First-principles data

We ran DFT-HSE06 on intermetallic Au2CuIn4 (space group R-3m, rhombohedral) (remark: without LO-TO splitting) and found that its top zone-centre optical mode is 207 cm⁻¹.